{"formula": "TiCoZnAl", "sg": "F-43m", "xc": "r2SCAN", "interband contribution to ε_2 at 3 eV": 18, "interband contribution to ε_2 at 5 eV": 9.4}
{"formula": "Ta3GaSi", "sg": "Cmmm", "xc": "r2SCAN", "interband contribution to ε_2 at 3 eV": 16, "interband contribution to ε_2 at 5 eV": 11}
{"formula": "YSc2MgN", "sg": "P4/mmm", "xc": "r2SCAN", "interband contribution to ε_2 at 3 eV": 10, "interband contribution to ε_2 at 5 eV": 6.8}
{"formula": "Y4RhCu3", "sg": "Pmm2", "xc": "r2SCAN", "interband contribution to ε_2 at 0.5 eV": 69, "interband contribution to ε_2 at 0.75 eV": 53, "interband contribution to ε_2 at 1 eV": 39, "interband contribution to ε_2 at 1.25 eV": 29, "interband contribution to ε_2 at 1.5 eV": 22, "interband contribution to ε_2 at 2 eV": 13}
{"formula": "Zr6FeSi2", "sg": "P-62m", "xc": "r2SCAN", "interband contribution to ε_2 at 3 eV": 14, "interband contribution to ε_2 at 5 eV": 9.9}
{"formula": "Y2NiPt3Ge4", "sg": "P-4m2", "xc": "r2SCAN", "interband contribution to ε_2 at 3 eV": 9.8, "interband contribution to ε_2 at 5 eV": 7.7}
{"formula": "Ti4Rh5In", "sg": "P4/mmm", "xc": "r2SCAN", "interband contribution to ε_2 at 0.5 eV": 71, "interband contribution to ε_2 at 0.75 eV": 39, "interband contribution to ε_2 at 1 eV": 33, "interband contribution to ε_2 at 1.25 eV": 29, "interband contribution to ε_2 at 1.5 eV": 23, "interband contribution to ε_2 at 2 eV": 17}
{"formula": "NiRhCu6", "sg": "Amm2", "xc": "r2SCAN", "interband contribution to ε_2 at 3 eV": 10, "interband contribution to ε_2 at 5 eV": 4.9}